Computed values

HSE predicts that the (001) facet of potassium manganate(VII) (KMnO4) in Pnma, orthorhombic (11.1 Å slab) has a specific surface energy of 0.11 J m⁻².
GGA-PBEsol predicts that the (110) surface of Ca5Ag4Zn in P4/mmm (5.2 Å film) has a specific surface energy of 0.67 J m⁻².
r²SCAN predicts that the (0001) surface of Cu in R-3m (12.4 Å film) has a specific surface energy of 1.58 J m⁻². Experiment gives Cu (Fm-3m) a mean surface energy of 1.7 J/m² (solid-vapor).
r²SCAN predicts that the (110) surface of TaRuCoGa in F-43m (4.3 Å film) (remark: doubtful) has a specific surface energy of 2.28 J m⁻².
LAK gives the (100) surface of Mo2RuTe4 in P-1 (13.8 Å film) (remark: doubtful: it includes the strain energy of another functional's geometry) a specific surface energy of 0.19 J m⁻².
PBEsol+D3(BJ) gives the (11-20) BeZnTe2 surface in P3m1, trigonal (4.1 Å slab) (remark: doubtful: it includes the strain energy of another functional's geometry) a specific surface energy of 0.53 J m⁻².
HSE12s gives the (101) Ta2Mo3 surface in P4/mmm, tetragonal (12.5 Å slab) (remark: doubtful: it includes the strain energy of another functional's geometry) a specific surface energy of 3.64 J m⁻².
HSE predicts that the (10-10) BaTlSb surface in P6_3mc, hexagonal (4.2 Å slab) (remark: doubtful: it includes the strain energy of another functional's geometry) has a specific surface energy of 0.62 J m⁻².